Compound  Symmetry  Method  Result
Np3PaK4O12  No. 148  r2SCAN+U  mean atomic volume 16 Å3/atom
Ga2ZnRu4Fe  No. 123  r2SCAN meta-GGA  N_3d(EF) of Fe in states/(eV·Fe atom) 0.30; N_4d(EF) of Ru in states/(eV·Ru atom) 1.52; N_3d(EF) of Zn in states/(eV·Zn atom) 0.068; N_4s(EF) of Ga in states/(eV·Ga atom) 0.035; N_4p(EF) of Ga in states/(eV·Ga atom) 0.13
Au5LaSi2  No. 71  r2SCAN meta-GGA  La 5d orbital occupancy per atom 2.1; band center ε_5d − EF of occupied La states -2.95 eV; La 4f orbital occupancy per atom 0.2; band center ε_4f − EF of occupied La states -2.20 eV; Au 5d orbital occupancy per atom 9.6; band center ε_5d − EF of occupied Au states -5.09 eV
Tc2Sr2Ge2N  No. 12  r2SCAN meta-GGA  Tc 4d orbital occupancy per atom 6.1; band center ε_4d − EF of occupied Tc states -2.43 eV; Ge 4s orbital occupancy per atom 1.6; band center ε_4s − EF of occupied Ge states -8.72 eV; Ge 4p orbital occupancy per atom 3.3; band center ε_4p − EF of occupied Ge states -2.60 eV
BiInTl  No. 187  r2SCAN+rVV10  mean atomic volume 29 Å3/atom
AlIr2Mg2  No. 71  r2SCAN meta-GGA  Im ε_inter at ħω = 0.5 eV 37; Im ε_inter at ħω = 0.75 eV 23; Im ε_inter at ħω = 1 eV 20; Im ε_inter at ħω = 1.25 eV 22; Im ε_inter at ħω = 1.5 eV 23; Im ε_inter at ħω = 2 eV 21
In2ScFeO6  No. 146  r2SCAN+U shifted to the HSE06 gap  long-wavelength refractive index 2.06; high-frequency dielectric constant 4.26; real part of the complex refractive index at 589 nm 2.12; static electronic birefringence 0.062; optical anisotropy Δn (589 nm) 0.068; Vd 25
Cr2SeSCl2  No. 25  r2SCAN+rVV10  Cl 3p orbital occupancy per atom 5.4; centroid of the occupied Cl 3p PDOS (E_VBM = 0) -3.14 eV
ZnMn2Sc6  No. 71  r2SCAN+SOC  spin part of the magnetisation 0.26 T
thorium monoarsenide (ThAs)  No. 225  r2SCAN+rVV10  density of states at the Fermi level 0.64 per eV per atom
CuSnO5As  No. 15  r2SCAN meta-GGA  E_f -1.3 eV per atom
CoCuO3  No. 148  HSE06 hybrid DFT  theoretical lowest direct bandgap 2.31 eV
ScGdSi  No. 139  r2SCAN meta-GGA  modulus of rigidity 52.4 GPa; Young's modulus E 128 GPa; Poisson ratio 0.22; mass per unit volume 5.49 g cm⁻³; bulk modulus under hydrostatic loading 75.1 GPa; A^U 0.25
RuTlCs2OF5  No. 107  r2SCAN meta-GGA  me* (DOS) 24 mₑ; effective density of states for electrons at T = 300 K 2.9e+21 per cm³; splitting between the lowest CB and the next like-spin CB 0.00 eV; density of states effective mass of holes 21 mₑ; effective DOS Nv (T = 300 K) 2.5e+21 per cm³; spacing between the uppermost valence band and the next one of like spin 0.41 eV
FrP3O8  P-3  r2SCAN meta-GGA  energy above the convex hull 5 meV atom⁻¹; mass per unit volume 4.32 g cm⁻³; energy of formation including the spin-orbit interaction -2.237 eV per atom
Pt  R-3m  r2SCAN meta-GGA  Pt 5d orbital occupancy per atom 8.9; band center ε_5d − EF of occupied Pt states -3.38 eV